Computed values

Calculations on the (0001) surface of rhombohedral ScO(OH) (No. 166) with HSE06, as a correction to r2SCAN+rVV10 yield an ionization energy of the lowest-energy surface (HSE06) of 5.00 eV and an E_vac − EC (HSE06) of -1.13 eV.
With HSE06, as a correction to r2SCAN+rVV10, we obtain for the (110) tetragonal NiSc₂RuTe₂ surface (No. 122) an ionization energy of the lowest-energy surface (HSE06) of 3.47 eV and an E_vac − EC (HSE06) of 2.76 eV.
Calculations on the (001) tetragonal HgZn₁₅Ga₂Al₂S₁₆Cl₁₂ surface (No. 81) with HSE06, as a correction to r2SCAN+rVV10 yield an ionization energy of the lowest-energy surface (HSE06) of 7.69 eV and an E_vac − EC (HSE06) of 4.54 eV.
With HSE06, as a correction to r2SCAN, we obtain for the (0001) rhombohedral Cs₂Rb₆K₆Si₄Te₃F₂₄ surface (No. 166) an ionization energy of the lowest-energy surface (HSE06) of 2.95 eV and an E_vac − EC (HSE06) of -0.03 eV.
Calculations on the (001) tetragonal Hg₃(BF₄)₂S₂ surface (No. 82) with HSE06, as a correction to r2SCAN+rVV10 (remark: the crystal distorts in a learned potential) yield an ionization energy of the lowest-energy surface (HSE06) of 10.29 eV and an E_vac − EC (HSE06) of 8.66 eV.
Calculations on the (0001) rhombohedral CaIn(OH)S₂ surface (No. 166) with HSE06, as a correction to r2SCAN+rVV10 yield an ionization energy of the lowest-energy surface (HSE06) of 7.64 eV and an E_vac − EC (HSE06) of 4.67 eV.
Calculations on the (100) monoclinic BaH₂S₄ surface (No. 4) with HSE06, as a correction to r2SCAN+rVV10 yield an ionization energy of the lowest-energy surface (HSE06) of 5.30 eV and an E_vac − EC (HSE06) of 2.93 eV.
With HSE06, as a correction to r2SCAN+rVV10, we obtain for the (001) monoclinic Cr₃Ti₂WO₁₆ surface (No. 11) an ionization energy of the lowest-energy surface (HSE06) of 9.57 eV and an E_vac − EC (HSE06) of 6.69 eV.